{"formula": "amorphous SiO2 with 4.1 OH/nm²", "case": "HfCl4 adsorbed on a full inhibitor layer of trimethoxy(propyl)silane (bound by Si(nPr)(OMe)3 + H* → SiC5H13O2* + CH4O; 2.8 per nm²), less one molecule per cell,, surface cell area 1.45 nm², p = 10 Pa", "xc": "transition-state theory on optB88-vdW//r2SCAN+rVV10", "remark": "not checked against measurements; one patch of a glass that a learned potential made; the slab has a lower form; with estimated vibrations", "log10(θ) at adsorption-desorption equilibrium for the intact molecule, 250 °C, reactions ignored": -0.6}
{"formula": "Ti(OiPr)4 adsorbed on a free monolayer of MoS2", "case": "coverage 0.72 per nm², intact", "xc": "r2SCAN+rVV10", "remark": "not checked against measurements", "energy of adsorption, negative when adsorption is favorable [eV]": -0.99}
{"formula": "Ir (111), bare", "case": "reaction SiMe3(NMe2) → SiMe3* + NMe2* (SiMe3(NMe2) = (dimethylamino)trimethylsilane), cell footprint 1.02 nm²", "xc": "RPBE//r2SCAN+rVV10", "remark": "not checked against measurements; a structure isn't fully relaxed", "energy of the adsorbed products relative to the separated reactants, with surface annealing [eV]": 0.52}
{"formula": "gaseous AlH3(NH3)", "case": "name: amminetrihydridoaluminium", "xc": "ωB97M-V//ωB97X-D3(BJ)", "E(cation, optimized) − E(cation, neutral geometry) [eV]": -1.08}
{"formula": "amorphous In-Ga-Zn oxide (In:Ga:Zn = 1:3:2)", "case": "O atom (bonded to 2 In and 1 Ga at 1.84 to 2.19 Å), defect-free, quenched sample 1", "xc": "r2SCAN meta-GGA", "remark": "such values missed their lab check; a learned potential made the glass", "¹⁷O quadrupolar coupling constant C_Q [MHz]": 3.74, "EFG tensor asymmetry": 0.54}
{"formula": "shorted capacitor with tetragonal (P42/nmc) Hf0.5Zr0.5O2(100) meeting the terminal Si plane of CoSi2(001) at both interfaces", "case": "8 cation planes thick, ordered alloy, clamped to the polar phase's lattice, pseudocubic indices, fourfold axis in the plane along the polar phase's long axis, fluorite-type CoSi2 strained to fit the film, abrupt single-domain model", "xc": "PBEsol with a finer k-mesh on r2SCAN+rVV10 geometries", "remark": "not checked against measurements; the electrode is strained by up to 5.1%; the film didn't stay uniform, so its phase and any polarization are only the starting ones", "energy relative to the same capacitor with the film in the polar phase [meV per formula unit]": 38}
{"formula": "magnesium oxide", "sg": "No. 225", "case": "magnesium–oxygen divacancy (VMg–VO), most favourable atomic arrangement for each defect charge", "xc": "HSE06 hybrid DFT", "remark": "not checked against measurements", "formation energy change ΔE_form of the defect in charge state 0 for a -1.5% hydrostatic change in cell volume [meV]": 59, "formation energy change ΔE_form of the defect in charge state 0 for a +1.5% hydrostatic change in cell volume [meV]": -67, "E_f(ε) − E_f(0) for charge state q = 0, biaxial strain ε = -2% in the (001) plane, most favorable orientation [meV]": 8, "E_f(ε) − E_f(0) for charge state q = 0, biaxial strain ε = +2% in the (001) plane, most favorable orientation [meV]": -267, "formation enthalpy change of the defect in charge state 0 with uniaxial loading along [110] to -1% strain, preferred orientation [meV]": 7, "formation enthalpy change of the defect in charge state 0 with uniaxial loading along [110] to +1% strain, preferred orientation [meV]": -62}
{"formula": "Ru (0001), bare", "case": "reaction [C4H7O]* + Ru(dmbd)(CO)3 → [C4H7O]Ru(dmbd)(CO)2* + CO (Ru(dmbd)(CO)3 = tricarbonyl(2,3-dimethylbutadiene)ruthenium) at a full inhibitor layer of butanal (bound by butanal → C4H7O* + ½ H2; 3.8 per nm²), less one molecule per cell,, cell footprint 1.57 nm²", "xc": "r2SCAN+rVV10", "remark": "a spectator ligand has slipped on or left its metal", "Bader charge on the reacting O atom in the transition state [e]": -1.13, "Bader charge on the reacting Ru atom in the transition state [e]": 0.84, "Bader charge on the reacting C atom in the transition state [e]": 1.17}
{"formula": "OH adsorbed on (112)-oriented, Si-terminated tetragonal MoSi2 after prior adsorption of 14.5 O atoms/nm²", "case": "1.24 nm² of surface per periodic cell", "xc": "rev-vdW-DF2", "remark": "this method missed its lab check on clean surfaces; the surface itself rearranges; the layer rearranges into a lower form than its reference; the layer has a lower arrangement that the search missed; may include a further rebuilding of the surface", "reaction energy of formation from gaseous H2O and gaseous H2 [eV]": -1.02, "ΔE_ads relative to the clean surface (positive = weaker adsorption) [eV]": 0.32}
{"formula": "In-Ga-Zn oxide (amorphous, 3:1:1 metal atomic ratio)", "case": "O vacancy (charge +1; the missing O was bonded to 2 In, 1 Ga and 1 Zn; nearest metals Ga at 1.9 Å, In at 2.4 Å, In at 2.5 Å, Zn at 2.5 Å and In at 3.6 Å)", "xc": "HSE06 on r2SCAN geometries", "remark": "not checked against measurements; a learned potential made the glass; it may ionize in a larger cell; this form is never the stable one in HSE06", "standard deviation of the complete electron paramagnetic resonance line shape from hyperfine coupling to indium, gallium and hydrogen nuclei [mT]": 83.7, "standard deviation of the full EPR spectrum due to In, Ga and H hyperfine splittings excluding the largest-contributing nucleus [mT]": 55.7, "unpaired-spin participation ratio relative to the cell size (about 170 atoms)": 0.060}
{"formula": "vapor-phase ligand metathesis of RuOF4 with BH3 giving RuH(O)F3 and BH2F", "xc": "PW6B95-D3(BJ) on a saddle from the learned potential OrbMol-v2", "remark": "not checked against measurements; DFT didn't confirm this saddle", "electronic energy change from the separated reactants to the transition structure on the singlet potential energy surface [kJ mol⁻¹]": -23.8}
{"formula": "initially clean β-Si3N4(10-10) with 4.5 N/nm² replaced by Cl (3 Cl per N)", "case": "reaction N(surface) + 3 HCl(g) → 3 Cl(surface) + NH3(g), simulation cell with a 1.32 nm² cross-section parallel to the surface", "xc": "r2SCAN+rVV10", "remark": "not checked against measurements; a rebuilt layer, which a real surface needn't reach", "mean energy of reaction for building up this coverage from zero [eV]": -4.10, "mean reaction energy between 3.0 nm⁻² and this coverage [eV]": -4.33}
{"formula": "gas-phase dissociative ionization e⁻ + Et2O → CH3CHOCH2CH3 + H⁺ + 2 e⁻", "case": "parent molecule: diethyl ether", "xc": "ωB97M-V//ωB97X-D3(BJ)", "0 K thermochemical limit for the reaction [eV]": 17.44}
{"formula": "V_O near the m-HfO2(001)/a-SiO2 interface", "case": "6.2 Å into the amorphous SiO2 from interface 2, at a site bonded to 2 Si, Fermi level at the VBM of monoclinic HfO2, against O2 molecules", "xc": "r2SCAN meta-GGA", "remark": "one site in one model; includes a wider rearrangement of the stack; not checked against measurements", "defect formation energy E_f for q = +1 [eV]": 4.24}
{"formula": "monoclinic ZrO2", "sg": "P21/c", "case": "Cu on Zr's site, charge -3", "xc": "r2SCAN meta-GGA", "remark": "such values missed their lab check, which had only other elements", "ΔE_B(Zr 3d) w.r.t. perfect bulk (initial-state approx., 1 atom, 3.0 Å from defect center) [eV]": -0.65, "ΔE_B(Zr 3d) w.r.t. perfect bulk (initial-state approx., 1 atom, 3.3 Å from defect center) [eV]": -0.56, "ΔE_B(Zr 3d) w.r.t. perfect bulk (initial-state approx., 1 atom, 3.4 Å from defect center) [eV]": -0.78, "initial-state Zr 3d core-level binding energy shift relative to pristine bulk for an atom 3.5 Å from the defect center (3rd highest value among 3 inequivalent site types at that distance) [eV]": -0.74, "Zr 3d BE shift vs. defect-free bulk in the initial-state approximation (single atom 3.5 Å from the defect centre, 2nd highest in value of 3 environments at this distance) [eV]": -0.56, "initial-state Zr 3d core-level binding-energy shift relative to the perfect crystal (single atom 3.5 Å from the defect center, highest value among 3 inequivalent sites at that distance) [eV]": -0.45}
{"formula": "BuPO3H2 adsorbed on amorphous Si2N2O with 1.7 NH2, 3.4 OH and 3.4 NH per nm²", "case": "0.85 intact molecules per nm²", "xc": "r2SCAN+rVV10", "remark": "not checked against measurements; one small patch, and a learned potential made the glass; the surface is metastable, as it has a lower form", "energy of adsorption, negative when adsorption is favorable [eV]": -1.61}
{"formula": "clean amorphous InGaZnO4 surface", "case": "Ta atom (in C8H24N4Ta; bonded to 4 N, and to O of the surface) of the adsorbed product of the step Ta(NMe2)5 → Ta(NMe2)4* + NMe2*, coverage = 0.86/nm2", "xc": "HSE06 ΔSCF on r2SCAN+rVV10 geometries", "remark": "not checked against measurements; one small patch, and a learned potential made the glass; the product may have lower forms; less sure for a transition metal in a compound", "core-level Ta 4f7/2 binding-energy shift (relative to Ta bonded to 5 N in gaseous Ta(NMe2)5) [eV]": 1.46}
{"formula": "reaction of MoOCl4 with Si2H6 to form MoO(SiH3)Cl3 and SiH3Cl in the gas phase", "xc": "ωB97X-D3(BJ)", "Mo–Cl bond distance (reacting bond, first reactant) [Å]": 2.27, "Mayer bond order of the first reactant's reacting molybdenum–chlorine bond": 1.09, "first reactant's Hirshfeld charge on molybdenum [e]": 0.82, "silicon-silicon internuclear separation in the reacting bond of the second reactant [Å]": 2.33, "second-reactant Si–Si Mayer bond order for the bond that reacts": 0.95, "Hirshfeld partial charge on Si at the reaction site of the second reactant [e]": 0.2}
{"formula": "Ni(acac)2 adsorbed on Ni/Si-terminated NiSi(111) precovered with 2.6 Si per nm²", "case": "1.54 nm² cell, acac: acetylacetonate", "xc": "rev-vdW-DF2", "remark": "this method missed its lab check on clean surfaces", "E_ad (negative = bound) [eV]": -1.69}
{"formula": "bare TiN(100) surface", "case": "reaction [C2H3O2]* + MoCp2H2 → H* + [C2H3O2]MoH(C5H5)2* (MoCp2H2 = bis(cyclopentadienyl)dihydridomolybdenum) at a full inhibitor layer of acetic acid (bound by AcOH → C2H3O2* + ½ H2; 5.6 per nm²), surface cell area 1.78 nm², p = 10 Pa", "xc": "transition-state theory on r2SCAN+rVV10", "remark": "not checked against measurements; a higher saddle may lie on the way; an unconfirmed saddle; the product can fall back, so it assumes a further step that takes 1 s; with estimated vibrations", "log10 of net reaction events per site per second at 150 °C, disregarding competing reactions": -33.1, "log10 of net reaction events per site per second at 250 °C, disregarding competing reactions": -28.8, "log10 of net reaction events per site per second at 350 °C, disregarding competing reactions": -26.4}
{"formula": "O vacancy in the vicinity of the a-SiO2/a-Hf0.5Zr0.5O2 interface", "case": "distance to interface 1 = 0.3 Å, in a-Hf0.5Zr0.5O2, nearest neighbors 1 × Si, 1 × Zr", "xc": "HSE06 hybrid DFT", "remark": "one site in one model; a metastable level; this method missed its lab check", "vertical CTL (+1 → 0) referenced to the VBM of a-Hf0.5Zr0.5O2 [eV]": 4.17, "ionic relaxation energy in charge state 0 after a vertical transition from charge state +1 [eV]": 1.74, "vertical CTL (0 → +1) referenced to the VBM of a-Hf0.5Zr0.5O2 [eV]": 0.88, "ionic relaxation energy in charge state +1 after a vertical transition from charge state 0 [eV]": 1.55, "mass-weighted displacement ΔQ between charge states +1 and 0 [amu^½ Å]": 4.2}
{"formula": "a-InZnO (In:Zn = 5:1)", "case": "O atom (bonded to 3 In and 1 Zn at 2.01 to 2.28 Å), quenched, defect-free, sample ID 1", "xc": "HSE06 on r2SCAN geometries", "remark": "such values missed their lab check; a learned potential made the glass", "¹⁷O quadrupolar coupling constant C_Q [MHz]": -3.41}
{"formula": "isolated neutral Mg–P atom pair", "case": "lowest electronic state found, unrestricted calculation", "xc": "scalar-relativistic r2SCAN", "remark": "spin-contaminated, so the true ground state's may differ", "excess of α over β electrons at an interatomic distance of 0.35 Å": 1, "excess of α over β electrons at an interatomic distance of 0.4 Å": 1}
{"formula": "amorphous TiO2 with 4.1 OH/nm²", "case": "reaction O-H* + MoCl5 → O-MoCl4* + HCl at a full inhibitor layer of aniline (bound by aniline + OH* → C6H6N* + H2O; 2.7 per nm²), less one molecule per cell,, cell footprint 1.46 nm²", "xc": "rev-vdW-DF2//r2SCAN+rVV10", "remark": "not checked against measurements; one patch of a glass that a learned potential made", "overall reaction energy, separated reactants to separated products [eV]": -0.22}